Simulation summary

* LiPb(CO3)2 (R-3): r2SCAN C–O nearest-neighbor distance 1.28 angstrom, Li–O nearest-neighbor distance 2.13 angstrom, Pb–O nearest-neighbor distance 2.42 angstrom
* Sc6FeIr5 (Immm): r2SCAN Sc–Ir nearest-neighbor distance 2.77 angstrom, Sc–Fe nearest-neighbor distance 2.78 angstrom
* La7TcCl12 (R-3): r2SCAN+rVV10 La–Tc nearest-neighbor distance 2.80 angstrom, La–Cl nearest-neighbor distance 2.86 angstrom
* CrMnFeGe (I-4m2): r2SCAN Cr–Fe nearest-neighbor distance 2.67 angstrom, Cr–Mn nearest-neighbor distance 2.67 angstrom, Mn–Ge nearest-neighbor distance 2.67 angstrom
* MnAsF2 (P21/m): r2SCAN+U+rVV10 Mn–F nearest-neighbor distance 2.11 angstrom, dNN(As–As) 2.34 angstrom
* V6NiRu5 (Imm2): r2SCAN V–Ru nearest-neighbor distance 2.45 angstrom, V–Ni nearest-neighbor distance 2.46 angstrom
* Sr2Cu2CoO2Se2 (I4/mmm): r2SCAN Co–O nearest-neighbor distance 2.02 angstrom, Cu–Se nearest-neighbor distance 2.51 angstrom, Sr–O nearest-neighbor distance 2.59 angstrom
* Sr5Bi2As (Pnma): r2SCAN+rVV10 Sr–As nearest-neighbor distance 3.10 angstrom, Sr–Bi nearest-neighbor distance 3.43 angstrom
* K3MnF6 (P21/c): r2SCAN+U Mn–F nearest-neighbor distance 1.86 angstrom, K–F nearest-neighbor distance 2.53 angstrom
* MgHfIrIn (P4mm): r2SCAN Hf–Ir nearest-neighbor distance 2.74 angstrom, Mg–Ir nearest-neighbor distance 2.76 angstrom, Mg–In nearest-neighbor distance 3.10 angstrom
* MnOF2 (P-1): r2SCAN+U+rVV10 dNN(O–O) 1.21 angstrom, Mn–F nearest-neighbor distance 2.12 angstrom
* Ba12Pd6Sn (Im-3): r2SCAN dNN(Pd–Pd) 2.75 angstrom, Ba–Pd nearest-neighbor distance 3.15 angstrom, Ba–Sn nearest-neighbor distance 4.07 angstrom